Calculated properties

Task: estimate the DFT (r2SCAN) result for the Σ5 (210)[001] symmetric tilt grain boundary in fcc Ir (pulled along its normal at 0 K with the lateral lattice held, 30-site bicrystal 3.9 Å across at its narrowest with boundaries 13 Å apart, 450 eV cutoff) (remark: less sure, as a step didn't converge; a rearranged structure's, as it gave way in part first, so it may depend much on the loading steps).
Answer: mean lateral stress (at the highest normal stress, tension positive) 17.5 GPa